Calculated properties

## Rb2KErCl6 (#14)
r2SCAN+rVV10 results
Er–Cl nearest-neighbor distance: 2.60 angstrom
K–Cl nearest-neighbor distance: 3.00 angstrom
Rb–Cl nearest-neighbor distance: 3.26 angstrom

## CaNi2GeSi (#107)
r²SCAN results
Ni–Si nearest-neighbor distance: 2.28 angstrom
Ni–Ge nearest-neighbor distance: 2.36 angstrom
Ca–Ge nearest-neighbor distance: 3.09 angstrom

## Y2Au4CdIn (#123)
r²SCAN results
Au–Cd nearest-neighbor distance: 3.00 angstrom
Y–Au nearest-neighbor distance: 3.00 angstrom
Au–In nearest-neighbor distance: 3.01 angstrom

## Cs3Sc3NpSe8 (#166)
r2SCAN+rVV10 results
Sc–Se nearest-neighbor distance: 2.73 angstrom
Np–Se nearest-neighbor distance: 2.82 angstrom
Cs–Se nearest-neighbor distance: 3.56 angstrom

## Pt4GaSn (#123)
r²SCAN results
Pt–Ga nearest-neighbor distance: 2.54 angstrom
Pt–Sn nearest-neighbor distance: 2.71 angstrom

## NdIBr2 (#12)
r2SCAN+rVV10 results
Nd–Br nearest-neighbor distance: 2.89 angstrom
Nd–I nearest-neighbor distance: 3.12 angstrom

## La2PdSi3 (Fmmm)
r²SCAN results
closest Si–Si contact distance: 2.38 angstrom
Pd–Si nearest-neighbor distance: 2.42 angstrom
La–Si nearest-neighbor distance: 3.22 angstrom
La–Pd nearest-neighbor distance: 3.26 angstrom

## C14H10BrMnN2O3S (P-1)
r2SCAN+rVV10 results
H–C nearest-neighbor distance: 1.08 angstrom
C–O nearest-neighbor distance: 1.15 angstrom
N–C nearest-neighbor distance: 1.34 angstrom
closest C–C contact distance: 1.38 angstrom
C–S nearest-neighbor distance: 1.73 angstrom
Mn–C nearest-neighbor distance: 1.77 angstrom

## C10H14B2Cl4N2O4Pd (#2)
r2SCAN+rVV10 results
H–O nearest-neighbor distance: 0.97 angstrom
N–H nearest-neighbor distance: 1.03 angstrom
H–C nearest-neighbor distance: 1.08 angstrom
B–O nearest-neighbor distance: 1.36 angstrom
closest C–C contact distance: 1.38 angstrom
Pd–Cl nearest-neighbor distance: 2.31 angstrom

## La2Zn2O5 (#62)
r²SCAN results
Zn–O nearest-neighbor distance: 1.93 angstrom
La–O nearest-neighbor distance: 2.38 angstrom

## Mg2PuIrO8 (#65)
r²SCAN results
Ir–O nearest-neighbor distance: 1.87 angstrom
Pu–O nearest-neighbor distance: 1.91 angstrom
Mg–O nearest-neighbor distance: 2.02 angstrom

## Zr2Mo (#63)
r²SCAN results
Zr–Mo nearest-neighbor distance: 2.72 angstrom

## Cs4PuO5 (#79)
r2SCAN+U results
Pu–O nearest-neighbor distance: 2.00 angstrom
Cs–O nearest-neighbor distance: 2.91 angstrom

## La2RhPdP2 (#187)
r²SCAN results
Pd–P nearest-neighbor distance: 2.42 angstrom
Rh–P nearest-neighbor distance: 2.42 angstrom
La–Rh nearest-neighbor distance: 3.14 angstrom

## Ba2Pt7Al12 (P-6)
r²SCAN results
Pt–Al nearest-neighbor distance: 2.50 angstrom
Ba–Al nearest-neighbor distance: 3.29 angstrom
Ba–Pt nearest-neighbor distance: 3.31 angstrom

## C3H5N5 (#14)
r2SCAN+rVV10 results
H–N nearest-neighbor distance: 1.03 angstrom
C–H nearest-neighbor distance: 1.09 angstrom
closest N–N contact distance: 1.29 angstrom
C–N nearest-neighbor distance: 1.33 angstrom

## KAgPb2I6 (#146)
r2SCAN+rVV10 results
Ag–I nearest-neighbor distance: 3.04 angstrom
Pb–I nearest-neighbor distance: 3.16 angstrom
K–I nearest-neighbor distance: 3.36 angstrom

## NaAgBe2Cl6 (#15)
r²SCAN results
Be–Cl nearest-neighbor distance: 1.98 angstrom
Ag–Cl nearest-neighbor distance: 2.68 angstrom
Na–Cl nearest-neighbor distance: 2.71 angstrom

## Sr2MnRh4Sn3 (#115)
r²SCAN results
Mn–Rh nearest-neighbor distance: 2.62 angstrom
Rh–Sn nearest-neighbor distance: 2.62 angstrom
Sr–Sn nearest-neighbor distance: 3.41 angstrom

## AuZn2 (#139)
r²SCAN results
closest Zn–Zn contact distance: 2.71 angstrom
Au–Zn nearest-neighbor distance: 2.72 angstrom

## Rb2Ca2NpO6 (#12)
r²SCAN results
Np–O nearest-neighbor distance: 2.07 angstrom
Ca–O nearest-neighbor distance: 2.35 angstrom
Rb–O nearest-neighbor distance: 2.89 angstrom

## MnSbTe3 (Pnma)
r2SCAN+rVV10 results
Mn–Te nearest-neighbor distance: 2.71 angstrom
Sb–Te nearest-neighbor distance: 2.88 angstrom

## BaPtIn (#198)
r²SCAN results
Pt–In nearest-neighbor distance: 2.64 angstrom
Ba–Pt nearest-neighbor distance: 3.24 angstrom

## HfRhIrIn (I-4m2)
r²SCAN results
Hf–Ir nearest-neighbor distance: 2.81 angstrom
Hf–Rh nearest-neighbor distance: 2.81 angstrom
Rh–In nearest-neighbor distance: 2.81 angstrom

## C28H30MnN4O8 (P-1)
r2SCAN+rVV10 results
Mn–O nearest-neighbor distance: 2.09 angstrom

## Tl2Zn(SeO4)2·6H2O (#14)
r²SCAN results
H–O nearest-neighbor distance: 0.98 angstrom
Se–O nearest-neighbor distance: 1.64 angstrom
Zn–O nearest-neighbor distance: 2.04 angstrom
Tl–O nearest-neighbor distance: 2.80 angstrom

## BaAgF6 (#166)
r²SCAN results
Ag–F nearest-neighbor distance: 1.97 angstrom
Ba–F nearest-neighbor distance: 2.95 angstrom

## AuZn4 (#87)
r²SCAN results
closest Zn–Zn contact distance: 2.69 angstrom
Au–Zn nearest-neighbor distance: 2.76 angstrom

## VMoCo6 (#187)
r²SCAN results
closest Co–Co contact distance: 2.44 angstrom
V–Co nearest-neighbor distance: 2.50 angstrom
Mo–Co nearest-neighbor distance: 2.51 angstrom

## Sc4RuIr3 (#139)
r²SCAN results
Sc–Ir nearest-neighbor distance: 2.77 angstrom
Sc–Ru nearest-neighbor distance: 2.77 angstrom

## Pd7SbP2 (#139)
r²SCAN results
Pd–P nearest-neighbor distance: 2.39 angstrom
Pd–Sb nearest-neighbor distance: 2.83 angstrom

## PbGeI4 (#12)
r2SCAN+rVV10 results
Ge–I nearest-neighbor distance: 3.03 angstrom
Pb–I nearest-neighbor distance: 3.21 angstrom